At the r²SCAN level, Ce on Mg's site in MgO [Fm-3m] (charge +2) shows an onsite force constant Φii of the cerium atom along any direction of 28.2 eV/Å². At the GGA-PBEsol level, Ce on C's site in C [Fd-3m] (neutral) (remark: from a small supercell, whose images affect the defect strongly) shows an onsite force constant Φii of the cerium atom along any direction of 31.8 eV/Å².